Relaxed structures from a DFT study of interstitial H in amorphous In-Ga-Sn-Zn oxide (In:Ga:Sn:Zn = 2:1:1:2)

They can include metastable forms and reference structures, such as a clean host or a free molecule. Learned potentials proposed many of the starting structures, and made any amorphous part.

A periodic cell (Ga10HIn20O85Sn10Zn20, net moment 1 μB), relaxed in r2SCAN:
146
Lattice="12.1908 0 0 0 12.1908 0 0 0 12.1908" pbc="T T T"
Ga 8.092 3.802 -0.001
O 10.707 7.042 0.083
O 11.95 0.592 0.377
O 8.039 7.654 0.489
Sn 3.829 1.506 0.603
O 2.127 2.547 0.558
Zn 3.248 7.205 0.598
O 5.553 0.487 0.722
O 8.336 2.096 0.72
O 5.192 7.288 0.995
Zn 5.345 5.222 1.129
O 3.262 5.302 1.104
O 9.834 11.266 1.052
H 11.551 5.399 1.175
In 0.19 2.524 1.256
In 12.014 8.323 1.315
In 8.636 9.619 1.381
O 2.044 8.292 1.63
Zn 5.764 10.958 1.553
O 8.267 4.476 1.824
O 0.402 10.309 1.847
Sn 2.464 10.301 1.793
O 2.933 0.102 1.893
In 8.588 6.574 2.171
O 10.11 8.543 2.442
O 4.445 9.779 2.351
In 11.307 11.899 2.351
O 10.735 3.357 2.563
Sn 8.674 2.612 2.679
O 7.366 10.648 2.685
O 3.779 2.578 2.786
O 1.223 4.155 2.778
In 5.226 7.775 2.981
O 0.381 1.346 3.054
Sn 3.169 4.726 3.079
O 5.258 5.05 3.075
Sn 11.693 5.134 3.088
O 0.146 7.049 3.139
O 9.738 0.991 3.315
Zn 2.224 1.223 3.327
O 6.904 1.635 3.264
O 7.314 7.733 3.317
O 3.327 6.815 3.638
O 9.944 6.083 3.703
Zn 1.788 7.985 3.712
Ga 7.238 12.029 3.791
O 2.296 10.064 3.906
O 5.364 11.917 4.123
Sn 4.93 1.655 4.173
In 11.206 2.171 4.438
Zn 6.552 4.482 4.408
Zn 4.301 10.244 4.405
O 11.541 11.317 4.433
In 10.633 8.109 4.458
O 8.5 3.399 4.612
O 11.562 4.304 4.994
O 5.188 8.287 5.025
Ga 0.855 10.429 5.017
O 3.098 1.105 5.058
O 2.84 4.731 5.096
Zn 7.143 7.832 5.261
O 0.308 8.674 5.276
O 5.629 3.029 5.372
O 7.54 5.801 5.404
O 7.966 12.143 5.445
In 9.571 5.112 5.574
In 3.935 6.639 5.729
O 9.486 9.456 5.654
In 9.895 11.515 5.678
O 10.079 1.582 6.129
O 0.449 2.003 6.068
In 7.841 1.959 6.168
In 1.233 4.013 6.169
O 4.072 10.578 6.287
O 10.561 6.992 6.428
O 2.543 8.065 6.419
O 1.286 11.235 6.612
Sn 2.09 0.966 6.842
O 4.976 5.375 6.912
O 5.994 0.975 7.05
Zn 4.531 3.505 6.989
In 0.616 7.547 7.162
O 7.419 7.822 7.207
O 2.678 2.902 7.33
Ga 4.957 11.772 7.347
In 6.997 5.609 7.423
O 0.464 5.428 7.46
Ga 11.314 1.497 7.56
O 7.181 3.346 7.649
O 9.257 4.882 7.646
In 9.405 8.54 7.565
Sn 3.48 9.309 7.711
O 10.602 11.788 7.778
O 3.491 0.426 8.192
O 8.34 1.283 8.338
Zn 10.77 5.75 8.334
O 4.669 7.801 8.271
O 0.729 0.95 8.458
O 11.622 8.849 8.452
Zn 6.387 8.864 8.537
In 0.294 10.933 8.531
O 8.355 10.171 8.616
Ga 6.448 1.746 8.734
O 5.027 10.419 8.698
O 10.855 2.739 8.847
Ga 9.013 11.873 8.843
O 4.907 2.904 8.995
O 2.023 7.069 8.953
In 8.863 3.379 9.104
O 2.157 9.934 9.078
Zn 1.339 5.326 9.298
Zn 3.055 2.227 9.359
O 6.804 5.48 9.437
O 9.517 7.326 9.37
Ga 3.745 6.939 9.617
O 6.146 0.381 9.983
O 11.756 5.999 9.999
Zn 4.354 11.815 10.047
Zn 0.069 2.798 10.127
O 1.807 3.628 10.052
O 6.885 8.3 10.314
Sn 5.627 4.149 10.426
O 4.007 5.351 10.446
Sn 11.152 8.01 10.398
O 7.308 2.808 10.519
O 12.174 11.237 10.523
Zn 8.204 9.774 10.582
O 9.138 12.116 10.684
In 8.033 6.57 10.771
Ga 2.14 9.23 10.822
O 3.119 0.829 10.927
O 9.212 4.726 10.986
O 3.59 8.109 11.066
O 10.059 9.542 11.19
O 0.605 8.453 11.427
Zn 1.373 12.184 11.549
Ga 10.674 11.433 11.594
In 7.32 0.633 11.695
Zn 11.054 5.222 11.718
O 11.601 3.445 11.791
Zn 2.797 4.125 11.752
O 4.673 3.187 11.988
O 6.668 5.047 11.978
O 2.584 10.601 11.969
Zn 6.11 8.493 12.057
O 7.053 10.348 12.18

A periodic cell (Ga10HIn20O85Sn10Zn20, net moment 1 μB), relaxed in HSE06:
146
Lattice="12.1908 0 0 0 12.1908 0 0 0 12.1908" pbc="T T T"
O 6.971 10.087 0.058
O 11.899 0.514 0.39
O 8.557 7.408 0.434
Sn 3.79 1.437 0.519
O 5.54 0.453 0.633
O 2.131 2.526 0.605
O 8.335 2.095 0.708
Zn 3.334 7.178 0.707
H 0.467 5.825 0.849
O 11.723 6.014 1.012
O 5.313 7.245 1.019
O 3.296 5.272 1.104
O 9.819 11.146 1.091
In 0.148 2.495 1.201
Zn 5.373 5.204 1.163
In 12.066 8.354 1.438
In 8.602 9.483 1.402
Zn 5.811 10.944 1.509
O 2.049 8.261 1.636
O 8.164 4.405 1.846
Sn 2.477 10.288 1.772
O 2.947 0.078 1.853
O 0.451 10.327 1.947
In 8.489 6.432 2.222
O 4.438 9.779 2.301
In 11.286 11.894 2.343
O 10.214 8.562 2.418
O 10.757 3.468 2.516
Sn 8.652 2.591 2.678
O 1.228 4.277 2.709
O 7.375 10.643 2.672
O 3.766 2.591 2.83
O 0.378 1.392 3.016
In 5.253 7.836 2.96
Sn 3.176 4.711 3.097
O 5.254 5.005 3.094
Sn 11.715 5.209 3.099
O 7.354 7.799 3.242
O 9.781 1.052 3.269
Zn 2.229 1.271 3.258
O 6.889 1.605 3.268
O 0.177 7.1 3.408
O 3.385 6.823 3.611
O 9.942 6.1 3.68
Zn 1.859 8.009 3.723
Ga 7.21 11.998 3.795
O 2.31 10.036 3.921
Sn 4.91 1.638 4.182
O 5.349 11.902 4.165
In 11.229 2.224 4.399
Zn 6.534 4.452 4.438
In 10.636 8.148 4.44
Zn 4.288 10.242 4.424
O 11.549 11.417 4.426
O 8.48 3.399 4.597
O 3.069 1.1 5.041
O 11.561 4.347 5.014
O 5.187 8.308 4.999
Ga 0.87 10.536 4.998
O 2.779 4.795 5.105
Zn 7.133 7.837 5.219
O 5.608 2.997 5.381
O 7.549 5.824 5.365
O 0.215 8.866 5.357
O 8.004 12.147 5.409
In 9.561 5.11 5.543
O 9.446 9.475 5.618
In 3.918 6.655 5.703
In 9.92 11.526 5.677
O 10.079 1.602 6.077
In 7.855 1.938 6.13
O 0.432 2.087 6.086
In 1.194 4.114 6.238
O 3.974 10.515 6.315
O 10.546 7.03 6.412
O 2.479 7.949 6.561
O 1.239 11.365 6.606
Sn 2.068 1.053 6.819
O 5.016 5.403 6.835
O 5.992 0.891 6.994
Zn 4.509 3.554 6.961
In 0.446 7.621 7.014
O 7.366 7.826 7.179
O 2.657 2.962 7.324
Ga 4.884 11.745 7.308
In 7.008 5.618 7.397
Ga 11.276 1.557 7.524
In 9.313 8.569 7.51
O 7.191 3.313 7.604
O 9.233 4.921 7.617
O 0.522 5.576 7.574
Sn 3.409 9.28 7.771
O 10.585 11.833 7.776
O 3.462 0.469 8.15
O 8.322 1.266 8.336
Zn 10.724 5.812 8.345
O 4.623 7.793 8.315
O 11.623 8.933 8.403
O 0.693 1.055 8.498
Zn 6.353 8.865 8.52
In 0.306 11.028 8.517
Ga 6.411 1.715 8.635
O 8.329 10.164 8.631
O 4.979 10.411 8.683
O 10.833 2.827 8.78
O 4.913 2.918 8.942
Ga 8.997 11.862 8.852
In 8.834 3.377 9.051
O 2.121 9.968 9.127
Zn 3.048 2.291 9.346
O 9.481 7.382 9.319
O 6.839 5.417 9.41
Zn 1.303 5.514 9.446
O 2.054 7.298 9.499
Ga 3.863 6.98 9.763
O 6.077 0.411 9.934
Zn 0.148 2.683 10.015
O 1.816 3.734 10.036
Zn 4.284 11.824 9.985
O 11.656 6.168 10.067
Sn 11.121 8.184 10.236
O 6.829 8.237 10.299
Sn 5.635 4.114 10.403
O 7.316 2.796 10.514
O 4.071 5.356 10.475
O 12.031 11.196 10.484
Zn 8.116 9.751 10.61
O 9.029 12.058 10.711
In 7.993 6.561 10.761
Ga 2.071 8.99 10.787
O 3.021 0.774 10.902
O 9.172 4.713 10.972
O 3.789 8.21 11.206
O 9.98 9.487 11.205
Zn 10.998 5.045 11.536
O 0.419 8.404 11.54
Zn 1.29 12.03 11.543
In 7.257 0.791 11.601
Ga 10.584 11.416 11.627
O 11.652 3.305 11.679
Zn 2.805 4.085 11.765
O 4.638 3.089 11.883
Zn 5.724 8.581 11.856
O 2.435 10.448 11.941
O 6.641 4.998 11.964
Ga 8.075 3.793 12.187

A periodic cell (Ga10HIn20O85Sn10Zn20, charge -1), relaxed in r2SCAN:
146
Lattice="12.1908 0 0 0 12.1908 0 0 0 12.1908" pbc="T T T"
O 11.981 0.496 0.344
O 8.132 7.647 0.365
O 5.391 0.253 0.468
O 8.253 2.03 0.616
Sn 3.791 1.547 0.711
Zn 3.246 7.239 0.668
O 2.114 2.709 0.812
O 10.796 6.176 1.049
O 5.219 7.361 0.957
O 9.865 11.287 1.039
In 0.06 2.452 1.087
O 3.324 5.299 1.129
Zn 5.464 5.37 1.065
In 8.694 9.609 1.325
In 12.071 8.247 1.458
O 8.185 4.408 1.714
O 2.081 8.24 1.829
Zn 5.673 11.087 1.804
O 0.435 10.278 1.926
O 2.877 0.17 1.982
H 0.708 4.517 2.014
In 8.664 6.519 2.024
Sn 2.482 10.31 1.988
O 4.449 9.739 2.33
O 10.606 3.299 2.381
O 10.169 8.617 2.413
In 11.349 11.861 2.392
O 4.131 2.482 2.612
Sn 8.641 2.568 2.592
O 7.426 10.669 2.597
Sn 11.471 5.185 2.782
O 5.504 4.937 2.945
O 0.332 1.431 2.965
Sn 3.517 4.63 3.022
In 5.24 7.838 2.984
O 6.936 1.547 3.193
O 0.085 6.998 3.216
O 7.336 7.716 3.201
O 9.69 0.917 3.299
Zn 2.191 1.603 3.353
O 9.846 6.098 3.684
O 3.572 6.61 3.705
Ga 7.404 12.002 3.774
Zn 1.785 7.48 3.927
O 2.156 3.682 4.034
O 2.447 10.249 4.04
O 5.453 11.805 3.986
Sn 4.978 1.525 4.168
In 11.172 2.21 4.365
Zn 6.677 4.421 4.374
In 10.664 8.104 4.428
O 8.486 3.376 4.548
O 11.655 11.387 4.489
Zn 4.334 10.28 4.664
O 11.512 4.309 4.766
O 3.157 1.045 5.002
O 5.212 8.406 5.019
Ga 0.965 10.427 5.099
Zn 7.174 7.823 5.163
O 0.326 8.709 5.23
O 5.626 2.989 5.3
O 7.574 5.819 5.356
In 9.619 5.129 5.548
O 7.978 12.12 5.479
O 1.869 6.217 5.624
O 9.481 9.491 5.564
In 9.952 11.543 5.644
In 1.224 4.228 5.927
O 0.418 2.047 6.028
In 3.869 6.982 5.983
O 10.05 1.625 6.064
In 7.837 1.953 6.162
O 10.556 7.019 6.356
O 2.523 8.567 6.531
O 4.398 10.663 6.556
O 4.949 5.405 6.681
O 1.382 11.345 6.668
Sn 2.115 1.14 6.78
Zn 4.573 3.52 6.956
In 0.713 7.398 6.999
O 6.014 1.025 7.139
O 2.673 3.102 7.058
O 7.379 7.863 7.144
In 6.961 5.615 7.331
Ga 11.327 1.597 7.46
O 0.21 5.223 7.54
In 9.391 8.556 7.457
O 7.175 3.39 7.587
O 9.185 4.988 7.622
O 10.655 11.854 7.726
Ga 4.997 11.905 7.752
Sn 3.449 9.561 7.929
O 3.403 0.584 8.222
O 8.381 1.331 8.326
O 4.554 7.872 8.275
O 11.654 8.895 8.347
Zn 10.727 5.776 8.372
O 0.702 1.085 8.501
Zn 6.32 8.788 8.508
In 0.329 11.032 8.508
O 8.425 10.209 8.56
O 10.843 2.813 8.749
Ga 6.508 1.848 8.788
O 1.974 6.879 8.781
Ga 9.073 11.917 8.795
O 4.876 2.946 8.934
In 8.891 3.425 9.029
O 4.92 10.508 9.085
Zn 1.253 5.16 9.203
O 6.63 5.601 9.333
O 9.496 7.41 9.319
O 2.039 9.938 9.26
Zn 3.121 2.13 9.478
Ga 3.608 6.939 9.599
O 6.223 0.427 9.989
Zn 0.137 2.603 9.975
O 1.857 3.548 10.051
O 11.697 6.138 10.09
Sn 11.219 8.139 10.195
O 6.859 8.331 10.278
O 7.262 2.917 10.383
Sn 5.553 4.203 10.363
O 3.942 5.385 10.471
Zn 8.28 9.717 10.474
O 0.024 11.089 10.539
In 7.977 6.565 10.643
Zn 4.572 11.769 10.649
O 9.25 12.102 10.633
O 9.148 4.733 10.886
Ga 2.008 9.245 10.99
O 3.083 0.813 11.056
O 3.385 8.036 11.077
O 10.087 9.448 11.235
O 11.588 3.332 11.586
Zn 10.979 5.119 11.626
O 0.483 8.34 11.573
Ga 10.721 11.395 11.594
Zn 1.408 12.085 11.607
In 7.408 0.403 11.731
Zn 2.785 4.12 11.755
O 4.622 3.136 11.883
O 6.661 5.078 11.862
Ga 8.031 3.758 12.087
Zn 6.217 8.558 12.078
O 7.209 10.378 12.07
O 2.59 10.548 12.125

A periodic cell (Ga10HIn20O85Sn10Zn20, charge -1), relaxed in HSE06:
146
Lattice="12.1908 0 0 0 12.1908 0 0 0 12.1908" pbc="T T T"
O 11.981 0.487 0.36
O 8.146 7.639 0.37
O 5.385 0.247 0.477
O 8.231 2.034 0.622
Sn 3.781 1.526 0.698
Zn 3.242 7.224 0.67
O 2.112 2.69 0.808
O 5.215 7.386 0.968
O 9.893 11.254 1.05
In 0.061 2.442 1.091
O 3.34 5.281 1.124
Zn 5.482 5.409 1.068
O 10.835 6.193 1.057
In 8.686 9.62 1.358
In 12.04 8.238 1.467
O 8.219 4.417 1.701
O 2.071 8.209 1.853
O 0.414 10.251 1.946
Zn 5.629 11.121 1.86
O 2.858 0.147 1.959
In 8.673 6.531 2.031
Sn 2.45 10.292 2.003
H 0.727 4.564 2.066
O 10.619 3.313 2.378
O 10.14 8.599 2.436
O 4.417 9.748 2.365
In 11.352 11.863 2.396
O 4.121 2.439 2.601
Sn 8.645 2.586 2.587
O 7.414 10.702 2.592
Sn 11.464 5.197 2.793
O 5.531 4.833 2.904
O 0.322 1.433 2.968
Sn 3.56 4.571 2.989
In 5.243 7.867 2.983
O 6.935 1.575 3.208
O 7.319 7.7 3.199
O 9.685 0.947 3.27
Zn 2.19 1.577 3.341
O 0.058 7.029 3.258
O 9.841 6.091 3.679
O 3.65 6.546 3.682
Zn 1.845 7.338 3.803
Ga 7.411 12.036 3.769
O 2.176 3.696 4.013
O 2.403 10.262 4.044
O 5.451 11.827 3.989
Sn 4.972 1.535 4.175
In 11.163 2.214 4.359
Zn 6.675 4.394 4.38
In 10.656 8.115 4.459
O 11.626 11.389 4.481
O 8.494 3.369 4.551
Zn 4.295 10.293 4.665
O 11.499 4.311 4.763
O 3.154 1.057 5.003
O 5.199 8.404 5.012
Ga 0.933 10.432 5.116
Zn 7.157 7.807 5.17
O 5.573 3.002 5.299
O 7.551 5.803 5.363
O 0.223 8.772 5.378
In 9.596 5.133 5.539
O 8.002 12.135 5.462
O 1.882 6.242 5.571
O 9.45 9.495 5.576
In 9.955 11.524 5.669
In 1.222 4.254 5.886
O 0.408 2.066 6.018
In 3.876 6.977 5.957
O 10.063 1.608 6.058
In 7.874 1.941 6.179
O 10.474 7.011 6.347
O 2.562 8.559 6.535
O 4.367 10.666 6.555
O 4.941 5.436 6.723
O 1.359 11.379 6.665
Sn 2.094 1.169 6.768
O 2.644 3.131 7.026
Zn 4.546 3.546 6.963
In 0.76 7.424 6.989
O 6.053 1.003 7.152
O 7.376 7.85 7.15
In 6.963 5.602 7.337
Ga 11.329 1.602 7.457
O 0.225 5.285 7.489
In 9.374 8.555 7.458
O 7.194 3.376 7.572
O 9.188 4.974 7.616
Ga 4.966 11.926 7.714
O 10.655 11.852 7.734
Sn 3.462 9.557 7.941
O 3.399 0.632 8.186
O 8.405 1.332 8.338
Zn 10.727 5.819 8.318
O 4.564 7.902 8.322
O 11.664 8.886 8.365
O 0.697 1.093 8.486
Zn 6.336 8.776 8.522
In 0.335 11.036 8.505
O 8.436 10.209 8.57
O 10.844 2.822 8.739
Ga 6.529 1.844 8.789
O 2.002 6.871 8.757
Ga 9.082 11.915 8.814
O 4.894 2.946 8.927
In 8.899 3.433 9.024
O 4.91 10.554 9.064
Zn 1.244 5.168 9.169
O 6.652 5.585 9.336
O 9.496 7.416 9.32
O 2.044 9.932 9.255
Zn 3.132 2.136 9.489
Ga 3.613 6.932 9.604
O 6.262 0.448 10.02
Zn 0.131 2.617 9.973
O 1.855 3.558 10.032
O 11.692 6.143 10.068
Sn 11.221 8.133 10.186
O 6.88 8.32 10.289
O 7.277 2.94 10.365
Sn 5.564 4.194 10.359
O 3.967 5.378 10.46
Zn 8.305 9.707 10.484
O 0.029 11.104 10.529
In 7.988 6.556 10.639
Zn 4.605 11.796 10.632
O 9.258 12.091 10.65
O 9.154 4.739 10.895
Ga 1.985 9.23 10.986
O 3.084 0.789 11.055
O 3.344 8.01 11.082
O 10.11 9.44 11.226
O 11.613 3.342 11.603
Zn 10.99 5.128 11.62
O 0.461 8.335 11.581
Ga 10.73 11.376 11.597
Zn 1.411 12.061 11.629
Zn 2.796 4.102 11.744
In 7.419 0.386 11.757
O 4.602 3.094 11.836
O 6.656 5.062 11.86
Ga 8.035 3.76 12.082
Zn 6.255 8.555 12.089
O 7.24 10.374 12.08
O 2.55 10.505 12.153

A periodic cell (Ga10In20O85Sn10Zn20), relaxed in r2SCAN:
145
Lattice="12.1908 0 0 0 12.1908 0 0 0 12.1908" pbc="T T T"
O 7.112 10.095 0.027
O 5.344 0.209 0.141
O 11.827 0.43 0.335
O 8.19 7.38 0.524
Sn 3.765 1.536 0.715
O 7.965 1.972 0.677
Zn 3.248 7.12 0.691
O 2.149 2.759 0.861
Zn 5.356 5.329 0.903
O 11.513 6.128 0.925
In 0.126 2.351 1
O 5.216 7.295 1.015
O 9.804 11.114 1.017
O 3.417 5.181 1.226
Zn 5.903 10.973 1.4
In 12.164 8.21 1.489
In 8.639 9.425 1.517
O 8.512 4.28 1.677
O 2.874 0.166 1.915
O 2.18 8.152 1.929
O 0.553 10.254 1.857
Sn 2.552 10.335 2.006
O 4.506 9.83 2.079
O 11.003 3.422 2.27
In 7.94 6.22 2.281
In 11.326 11.754 2.306
O 10.372 8.791 2.485
Sn 8.475 2.459 2.605
O 7.421 10.81 2.606
O 4.237 2.362 2.665
O 5.934 4.916 2.742
Sn 11.311 5.31 2.747
O 0.391 1.302 2.897
In 5.169 8.038 2.972
O 9.775 1.078 3.155
Sn 3.87 4.425 3.17
O 7.294 7.999 3.164
Zn 2.22 1.671 3.287
O 0.117 6.944 3.36
O 9.678 6.205 3.507
Zn 1.992 7.064 3.69
O 6.934 1.577 3.756
O 2.069 3.845 3.822
O 3.883 6.453 3.762
Ga 7.089 11.821 4.008
O 2.473 10.28 4.068
O 5.247 11.817 4.142
In 11.286 2.268 4.208
O 8.517 3.507 4.432
In 10.661 8.15 4.444
O 11.61 11.31 4.391
Zn 6.636 4.41 4.52
Sn 4.903 1.542 4.604
O 11.441 4.411 4.696
O 4.9 3.566 4.942
O 2.987 1.113 5.036
O 5.206 8.572 5.01
Zn 4.217 10.373 4.959
Ga 0.958 10.447 5.097
Zn 7.228 8.054 5.166
O 7.509 5.957 5.25
In 9.56 5.221 5.445
O 0.132 8.869 5.503
O 9.27 9.423 5.509
O 1.976 6.324 5.563
In 9.956 11.437 5.58
O 7.983 12.001 5.572
In 1.188 4.337 5.766
O 10.121 1.548 5.86
In 8.052 1.929 5.874
O 0.369 2.174 5.982
In 3.933 7.13 5.992
O 10.415 7.013 6.29
O 5.631 1.17 6.598
O 2.6 8.709 6.566
O 1.297 11.436 6.652
Sn 2.011 1.25 6.817
O 4.583 10.678 6.839
O 2.529 3.25 7.035
O 7.037 3.441 7.022
Zn 4.308 3.883 6.95
O 4.946 5.658 6.959
In 0.812 7.484 6.971
O 7.377 7.862 7.141
In 7.019 5.712 7.296
Ga 11.24 1.643 7.362
O 0.231 5.37 7.415
O 9.162 4.915 7.518
In 9.38 8.568 7.458
O 10.487 11.843 7.682
Ga 4.952 12.041 8.015
O 8.309 1.453 8.06
Ga 6.376 2.062 8.133
Sn 3.454 9.606 8.095
O 3.32 0.724 8.245
Zn 10.711 5.802 8.234
O 11.555 8.898 8.319
O 0.584 1.122 8.433
O 4.631 7.994 8.401
In 0.195 11.022 8.438
Zn 6.417 8.832 8.534
O 8.195 10.197 8.542
Ga 8.83 11.952 8.645
O 10.797 2.856 8.661
O 2.115 6.84 8.686
O 4.893 3.086 8.789
In 8.864 3.475 9.017
Zn 1.276 5.16 9.071
O 6.146 0.575 9.276
O 7.018 5.248 9.302
O 9.497 7.311 9.257
O 1.879 9.891 9.266
O 4.685 10.588 9.406
Zn 3.187 2.157 9.588
Ga 3.691 6.912 9.601
Zn 0.177 2.576 9.845
O 1.913 3.619 10.026
O 11.743 6.145 9.982
Sn 11.17 8.117 10.161
Sn 5.658 4.124 10.336
O 6.909 8.159 10.282
O 7.342 2.769 10.412
O 11.999 11.204 10.438
O 4.156 5.424 10.534
Zn 8.147 9.765 10.533
O 8.939 12.064 10.534
In 8.107 6.483 10.714
O 9.278 4.651 10.927
Ga 1.954 9.159 10.972
Zn 4.063 11.432 10.972
O 2.882 0.838 11.11
O 3.29 7.928 11.115
O 9.976 9.426 11.103
In 7.116 0.773 11.255
O 11.66 3.223 11.477
Zn 11.19 5.055 11.53
Ga 10.505 11.342 11.532
O 0.392 8.415 11.561
Zn 1.221 12.03 11.561
O 4.604 3.006 11.717
Zn 2.804 4.128 11.762
O 6.735 4.959 11.882
O 2.568 10.523 12.047
Ga 8.147 3.697 12.1
Zn 6.236 8.355 12.07

A periodic cell (Ga10HIn20O85Sn10Zn20, charge +1), relaxed in r2SCAN:
146
Lattice="12.1908 0 0 0 12.1908 0 0 0 12.1908" pbc="T T T"
O 11.935 0.519 0.348
O 8.354 7.542 0.423
Sn 3.789 1.449 0.527
O 2.139 2.559 0.568
O 5.542 0.469 0.692
O 8.361 2.103 0.666
Zn 3.407 7.181 0.691
O 5.381 7.317 1.022
O 3.418 5.28 1.099
O 9.768 11.282 1.064
In 0.176 2.513 1.193
Zn 5.497 5.27 1.197
O 11.162 6.153 1.214
In 8.648 9.562 1.261
In 12.057 8.207 1.448
Zn 5.765 10.937 1.521
O 2.074 8.208 1.603
Sn 2.442 10.254 1.732
O 2.906 0.051 1.831
O 8.268 4.461 1.808
O 0.4 10.243 1.898
In 8.869 6.517 2.106
O 4.42 9.762 2.287
In 11.316 11.88 2.317
O 10.136 8.55 2.433
O 10.794 3.439 2.54
Sn 8.725 2.608 2.63
O 1.266 4.305 2.655
O 7.344 10.465 2.715
O 3.77 2.551 2.772
O 0.405 1.362 2.995
Sn 11.753 5.255 3.026
In 5.439 7.867 2.983
Sn 3.234 4.704 3.071
O 5.319 4.918 3.08
O 6.939 1.591 3.206
O 9.791 1.018 3.261
Zn 2.242 1.217 3.273
O 0.248 7.16 3.484
O 7.469 7.47 3.508
O 3.569 6.858 3.615
Zn 1.991 7.957 3.644
Ga 7.254 11.976 3.698
O 10.016 6.106 3.803
O 2.275 9.975 3.914
Sn 4.942 1.612 4.121
O 5.376 11.877 4.052
In 11.262 2.213 4.385
Zn 6.613 4.313 4.35
Zn 4.278 10.259 4.383
O 11.537 11.38 4.401
In 10.623 8.136 4.471
O 8.524 3.37 4.576
H 7.537 6.478 4.569
O 3.111 1.082 5.023
O 11.644 4.34 4.99
O 5.326 8.512 4.986
Ga 0.858 10.495 5.004
O 2.816 4.837 5.072
Zn 7.31 8.607 5.239
O 7.602 5.722 5.291
O 5.657 2.938 5.363
O 7.975 12.107 5.363
O 9.189 9.421 5.538
In 9.673 5.039 5.577
O 0.001 8.991 5.573
In 9.901 11.515 5.631
In 4.015 6.715 5.705
O 10.089 1.6 6.064
In 7.846 1.917 6.119
O 0.462 2.072 6.064
In 1.244 4.12 6.22
O 3.977 10.575 6.277
O 2.472 7.999 6.438
O 10.545 7.032 6.466
O 1.283 11.346 6.586
Sn 2.099 1.042 6.812
O 5.07 5.383 6.772
Zn 4.568 3.529 6.946
O 6.029 0.892 7.017
In 0.467 7.602 7.058
O 7.378 7.853 7.134
O 2.698 2.966 7.302
Ga 4.909 11.758 7.314
In 7.034 5.679 7.365
Ga 11.308 1.559 7.501
In 9.357 8.547 7.543
O 7.207 3.35 7.573
O 9.232 4.966 7.625
O 0.528 5.554 7.594
Sn 3.393 9.313 7.711
O 10.59 11.802 7.716
O 3.485 0.471 8.166
O 4.601 7.774 8.206
O 8.346 1.283 8.306
Zn 10.729 5.788 8.431
O 11.583 8.923 8.435
O 0.702 1.029 8.473
Zn 6.333 8.854 8.481
In 0.302 11.015 8.484
O 8.355 10.172 8.59
Ga 6.439 1.726 8.671
O 4.979 10.393 8.667
O 10.859 2.849 8.751
Ga 9.02 11.875 8.812
O 4.918 2.914 8.915
In 8.847 3.394 9.047
O 2.113 9.965 9.097
Zn 3.053 2.289 9.356
O 6.791 5.472 9.381
O 2.044 7.308 9.413
O 9.465 7.383 9.368
Zn 1.308 5.512 9.478
Ga 3.866 6.981 9.698
O 6.092 0.384 9.939
Zn 0.105 2.792 10.049
O 1.816 3.73 10.038
Zn 4.291 11.812 9.987
O 11.665 6.16 10.115
Sn 11.109 8.19 10.285
O 6.808 8.292 10.269
Sn 5.631 4.122 10.384
O 4.046 5.362 10.44
O 7.314 2.793 10.468
O 12.036 11.147 10.468
Zn 8.108 9.791 10.55
O 9.063 12.074 10.666
In 7.948 6.579 10.76
Ga 2.073 8.972 10.758
O 3.027 0.766 10.892
O 9.195 4.757 10.946
O 3.807 8.195 11.158
O 9.95 9.496 11.279
O 0.442 8.377 11.544
Zn 1.31 12.031 11.486
In 7.266 0.73 11.627
Ga 10.607 11.469 11.607
O 11.604 3.375 11.716
Zn 11.013 5.157 11.725
O 4.636 3.074 11.832
Zn 2.831 4.124 11.767
Zn 5.738 8.653 11.839
O 6.66 5.008 11.939
O 2.447 10.436 11.897
Ga 8.118 3.815 12.164
O 6.962 10.252 12.17
